DFT results

Calculations on Na2ZrSe3 (space group C2/m) with r²SCAN yield a D<sub>calc</sub> of 4.32 g/cm3, an E<sub>compound</sub> − E<sub>competing</sub> phases of -84 meV atom⁻¹ and a crystal binding energy relative to isolated atoms of 4.12 eV per atom.
With HSE06, on the structure from r2SCANh, we obtain for WO<sub>3</sub> (space group No. 14) a HSE06 electronic dielectric constant of 4.83. Experiment gives WO3 (phase not stated) an electronic permittivity of 5 (298 K, evaporated film).
Calculations on SnCa<sub>2</sub>GeN<sub>4</sub> (space group No. 31) with HSE06 with spin-orbit coupling, on the junction's k-mesh yield a computed band gap of the junction material with spin-orbit coupling of 2.10 eV.
With a fit to the RPA's screening (on r2SCAN's bands), we obtain for SnCdK<sub>2</sub>O<sub>4</sub> (space group No. 5) a screening wave vector of 1.32 Å⁻¹.
With r2SCAN+rVV10, we obtain for Nb<sub>3</sub>Ge<sub>2</sub> (space group No. 127) a ΔE<sub>f</sub> of -0.5 eV per atom.
Calculations on a (110)-oriented surface of AuMoTi<sub>2</sub> (space group No. 123) with r²SCAN yield a surface energy σ of 2.0 J/m^2.
Calculations on Cs2ZnZrSe4 (space group Fddd) (temperature: 300) with HSE yield a c-axis κ<sub>l</sub> at room temperature obtained by solving the BTE at the HSE06 level of 0.16 W/m-K.
Calculations on Nb<sub>2</sub>LiO<sub>5</sub> (space group No. 63) with HSE yield a V/N of 12 Å³ per atom.
Calculations on Sr<sub>2</sub>Sc<sub>2</sub>B<sub>4</sub>O<sub>11</sub> (space group No. 2) with evGW0 yield a computed band-gap energy of 8.3 eV.
With DD-r2SCANH with spin-orbit coupling, we obtain for TaCu<sub>2</sub>RbSe<sub>4</sub> (space group No. 40) a DD-r²SCANH direct–fundamental gap difference E<sub>g</sub>,dir − E<sub>g</sub> of 0.01 eV.
Calculations on Ga<sub>6</sub>V<sub>10</sub>C (space group No. 162) with r²SCAN yield a maximum on-site magnetic moment of 0.94 μB, a saturation magnetization of 0.02 T, a magnitude of the spin polarisation of the Fermi-level density of states of 10 % and an energy of the lowest non-ferromagnetic order relative to the ferromagnetic state of -22 meV per magnetic atom.
Calculations on the (001) surface of BiTeS3 (space group P21/m) with r2SCAN+rVV10 (remark: perhaps lowered by a distortion) yield a surface energy σ of 0.1 J/m^2.